First-principles data

formula  symmetry  method  remark  formation energy [eV/atom]
CoRuAgCu  Pmm2, orthorhombic  LDA  doubtful: it includes the strain energy of another functional's geometry  0.49
TiPtSe4  P2/m, monoclinic  SOGGA  doubtful: it includes the strain energy of another functional's geometry  -0.66
Ag4Zn2TiGeSe8  C2  SevenNet-0 (machine-learned potential)  -  -0.46
MgCd4O5  I4/m  MACE-MPA-0 (machine-learned potential)  -  -1.45
LaFI2  R3m  r²SCAN+D3(BJ)  -  -2.93
InBiSe2  C2/m, monoclinic  r²SCAN  -  -0.49
IrCo2  Fd-3m, cubic  BEEF-vdW  -  0.08
InGa2BP4  Imm2, orthorhombic  GGA-PBEsol  -  -0.14
Pt3Se4Te2  Cm, monoclinic  rMS-RPBEl  doubtful: it includes the strain energy of another functional's geometry  -0.33
Li2Cd2PSb  R3m  PET-OMat-S (machine-learned potential)  -  -0.40
Mg4GaPb  Fd-3m, cubic  BEEF-vdW  doubtful: it includes the strain energy of another functional's geometry  -0.02
Hf3IrPdIn3  P-6, hexagonal  r²SCAN+rVV10  doubtful: it includes the strain energy of another functional's geometry  -0.64
FeNi3Ag  Cmcm  GGA-PBEsol  -  0.16
LuYIn6  P4/mmm, tetragonal  GGA-PBEsol  -  -0.44
Fe2Te  Cmcm, orthorhombic  rVV10  -  0.02
Co7Ir  P4/mmm, tetragonal  HSE06  doubtful: it includes the strain energy of another functional's geometry  -0.14
RhMn3Ag2  Pm  r²SCAN  -  -0.07
Ca2TaO3  C2/m, monoclinic  GGA-PBEsol  doubtful: it relaxed to a cell whose proportions differ from the given one's by over 8%  -2.38
C4H4Br2  P-1, triclinic  LDA  doubtful: it includes the strain energy of another functional's geometry  0.01
AlSe  I4/mmm  HSE06  doubtful: it includes the strain energy of another functional's geometry  -0.64
Bi7SbSe12  Pm  rev-vdW-DF2  -  -0.35
YAgO2  R-3m, rhombohedral  LDA  doubtful: it includes the strain energy of another functional's geometry  -2.52
Mn2Co2Pd2GaAl  P-4m2, tetragonal  GGA-PBEsol  -  -0.32
Ba3Nb2ZrO9  P-3m1, trigonal  SevenNet-0 (machine-learned potential)  -  -2.94